{"formula": "amorphous InGaZnO₄ with a low mass density of 5.24 g cm⁻³", "case": "O atom (neighbours Ga at 1.88 Å (which has 4 O), Zn at 2.01 Å (4 O), Zn at 2.02 Å (4 O), Zn at 2.14 Å (4 O)), quenched, defect-free, sample ID 8, 1 eV broadening applied, energy calibrant: measured ZnO peak", "xc": "r2SCAN with a full core hole", "remark": "not checked against measurements; a learned potential made the glass", "O K-edge XAS peak cross-section (1st of 3 peaks) [Mb]": 1.25, "O K-edge XAS intensity at the top of peak 2 of 3 (as a cross section) [Mb]": 1.26, "absolute height of the 3rd of 3 oxygen K-edge absorption peaks [Mb]": 0.42}